compound & space group & case & functional & remark & result \\
\hline
spinel Ni$_2$GeO$_4$ & - & substitutional Cl impurity at the O site, 1 out of 32 & DSH & - & theoretical largest energy gap near the Fermi level 2.147 eV; theoretical gap between the highest occupied and lowest unoccupied levels 1.107 eV; net spin magnetisation per cell 31 Bohr magnetons; maximum local spin moment 1.831 Bohr magnetons \\
Sb3AsS6 & P21/m & P substituting for S (site 3 of 6), 1 in 24 & MS-PBEl & - & theoretical largest energy gap near the Fermi level 0.211 eV; theoretical gap between the highest occupied and lowest unoccupied levels 0.000 eV \\
Ca$_9$Sn$_3$O$_2$ & P-3m1 & - & DFT-HSE06 & - & theoretical largest energy gap near the Fermi level 0.535 eV; theoretical gap between the highest occupied and lowest unoccupied levels 0.535 eV \\
Sc$_2$InAlN$_4$ & P4/mmm & neutral vacant Sc site, 32-atom supercell & DFT-HSE06 & doubtful: the moment doesn't fit the electron count, so bands are partly filled on this k-mesh & theoretical largest energy gap near the Fermi level 0.905 eV; theoretical gap between the highest occupied and lowest unoccupied levels 0.000 eV; net spin magnetisation per cell 2 Bohr magnetons; maximum local spin moment 0.636 Bohr magnetons \\
Na2NiO2 & Cmc21 & neutral O vacancy (6-fold site), 30-atom cell & DFT-HSE06 & - & theoretical largest energy gap near the Fermi level 2.503 eV; theoretical gap between the highest occupied and lowest unoccupied levels 2.503 eV \\
Cd$_2$Zn$_4$SeTe$_5$ & P1 & neutral vacant Zn site (site 1 of 4), 24-atom supercell & DFT-PBEsol & - & theoretical largest energy gap near the Fermi level 0.643 eV; theoretical gap between the highest occupied and lowest unoccupied levels 0.000 eV \\
In$_2$Ga$_6$P$_7$As & R3m & - & DFT-HSE06 & - & theoretical largest energy gap near the Fermi level 1.686 eV; theoretical gap between the highest occupied and lowest unoccupied levels 1.686 eV \\
B$_2$S$_2$O$_9$ & - & neutral vacant O site (site 5 of 5) in a sheet, 52-atom supercell & DFT-HSE06 & - & theoretical largest energy gap near the Fermi level 7.747 eV; theoretical gap between the highest occupied and lowest unoccupied levels 7.747 eV \\